DFT results

[mBEEF] trigonal ZrSn3S5Te3 (space group No. 156): density of states within about 0.4 eV of the Fermi level = 0.225 states/eV per atom
[r2SCAN+rVV10] trigonal ZrNbCAs (space group No. 164), P-3m1 order with 15% unlike pairs: density of states within about 0.4 eV of the Fermi level = 0.346 states/eV per atom
[DFT-r2SCAN] orthorhombic Fe3B (space group No. 62), +0.5% uniaxial strain along [001]: density of states within about 0.4 eV of the Fermi level = 0.557 states/eV per atom, spin polarisation near the Fermi level = -45.93 %, largest spin moment on one atom = 2.574 μB
[vdW-DF-cx] monoclinic TaW3S5Se3 (space group No. 8), -1% biaxial strain in the (100) plane: density of states within about 0.4 eV of the Fermi level = 0.272 states/eV per atom
[DFT-PBEsol] triclinic V3Mn2ReCo3Pt3 (space group No. 2), +0.75% biaxial strain in the (100) plane (remark: doubtful): density of states within about 0.4 eV of the Fermi level = 0.845 states/eV per atom, spin polarisation near the Fermi level = -2.73 %, largest spin moment on one atom = 2.243 μB, energy relative to the unstrained cell = 2.250 meV/atom, mean in-plane stress, positive in tension = 3.759 GPa
[DFT-r2SCAN] tetragonal Ta8CP3 (space group No. 89): density of states within about 0.4 eV of the Fermi level = 0.524 states/eV per atom
[MS2] PdSn3P4 (space group Pc): density of states within about 0.4 eV of the Fermi level = 0.261 states/eV per atom
[DFT (LDA)] Ti2Si2MoC5 (space group P3m1), P3m1 order with 12% unlike pairs: density of states within about 0.4 eV of the Fermi level = 0.337 states/eV per atom
[r2SCAN+rVV10] TaNbPt2Se6Te2 (space group P3m1): density of states within about 0.4 eV of the Fermi level = 0.339 states/eV per atom
[r2SCAN+D3(BJ)] Zr3SnSe6Te2 (space group P1), at 1 GPa: density of states within about 0.4 eV of the Fermi level = 0.198 states/eV per atom
[DFT-r2SCAN] Y5Ge3 (space group P63/mcm): density of states within about 0.4 eV of the Fermi level = 0.524 states/eV per atom
[MS0] CaCo2Ge2 (space group I4/mmm): density of states within about 0.4 eV of the Fermi level = 0.366 states/eV per atom
[SCAN] triclinic ordered MgTe0.25Se0.25S2.5 (space group No. 2), at 3 GPa: density of states within about 0.4 eV of the Fermi level = 0.193 states/eV per atom
[DFT-r2SCAN] orthorhombic Sc8Mn3SnN2 (space group No. 38), on the lattice of Sc8SnGe3N2: density of states within about 0.4 eV of the Fermi level = 0.811 states/eV per atom, spin polarisation near the Fermi level = -14.31 %, largest spin moment on one atom = 4.065 μB
[HSE06+D3(BJ)] monoclinic ordered W0.5Mo0.5VSe4 (space group No. 8), -2.4% biaxial strain in the (100) plane: density of states within about 0.4 eV of the Fermi level = 0.160 states/eV per atom
[vdW-DF3-opt2] La2BiTe (space group Cmme): density of states within about 0.4 eV of the Fermi level = 0.495 states/eV per atom